Pb3SnTe4(111) slab (No. 123), outermost layer PbTe, subsurface PbTe and SnTe, from the bulk band edges by HSE → electron affinity χ 3.65 eV
Ti3Sn7O20(100) slab (No. 65), outermost layer 5 O, subsurface Ti3Sn7O10, from the bulk band edges by r²SCAN → electron affinity χ 5.60 eV
Y3BiO3(001) slab (No. 12), outermost layer Y, subsurface O, from the bulk band edges by r²SCAN → electron affinity χ 1.61 eV
NH4NaMnP2O7·3H2O(010) slab (No. 9), outermost layer H, subsurface 2 H, from the bulk band edges by HSE → electron affinity χ 0.63 eV